DFT results

[PBEsol] Ti2SiGe in Pmmm (remark: doubtful: it includes the strain energy of another functional's geometry): E_form = -0.56 eV/atom
[rigid-ion Morse (force field)] wurtzite magnesium oxide(11-20) surface, 5.0 Å slab: specific surface energy = 1.28 J m⁻²; vs measured: MgO (Fm-3m): mean surface energy = 1.2 J/m² (298 K)
[PBE+D3] MgCdZn4O6 in P3m1, neutral Zn vacancy (site 2 of 4), 36-atom cell (remark: doubtful: the moment doesn't fit the electron count, so bands are partly filled on this k-mesh): total spin magnetic moment of the cell = 1.724 Bohr magnetons, maximum site-projected spin moment = 0.380 Bohr magnetons
[PBE] Sr2N (strontium subnitride) in R-3m: average volume per atom = 29.9 Å3/atom
[MACE-MPA-0 (machine-learned potential)] TiNbO4 in Cmmm: average volume per atom = 11.5 Å3/atom
[LDA (VWN)] rock-salt yttrium monosulfide: DOS within ~0.2 eV of EF = 0.465 states/eV per atom, average electron speed at the Fermi level = 8.608 10⁵ m/s
[r2SCAN] cubic SbNa3 in Fm-3m, (110) surface, 5.3 Å film: electron affinity χ = 2.46 eV; vs measured: SbNa3 (P63/mmc): electron affinity = 2.1 eV
[LDA] delta′-Ti2N in I41/amd, (001) surface, 6.6 Å film: computed VBM–CBM gap = 0.00 eV
[vdW-DF-C09] rock-salt MnO in Fm-3m, (001) surface, 17.4 Å film (remark: not the ground state): magnetic moment per atom = 2.27 Bohr magnetons per atom
[PBEsol] Nb2SiC in P4/mmm (remark: doubtful: it includes the strain energy of another functional's geometry): formation energy referenced to the Fm-3m phases of NbC and NbSi = 421.9 meV/atom
[PBE] SnGeCSi5 in Amm2: computed VBM–CBM gap = 0.00 eV
[r2SCAN] Pb3SiGe4 in P-43m: average volume per atom = 28.9 Å3/atom
[PBE] Mg3Cu2As2Te in P4/mmm, Bi at the Te position, substituted fraction x = 1/4: DOS within ~0.4 eV of EF = 0.338 states/eV per atom
[PBE] Li4Bi2NbSbO12 in Imm2: formation energy referenced to the Amm2 phases of Li2BiNbO6 and Li2BiSbO6 = 1.914 meV/atom
[PBEsol] AuCuSb(010) surface in Pmm2, 6.3 Å slab: DOS within ~0.2 eV of EF = 0.530 states/eV per atom
[PBEsol] L10 FePt in P4/mmm, (110) surface, 9.5 Å film: magnetic moment per atom = 1.70 Bohr magnetons per atom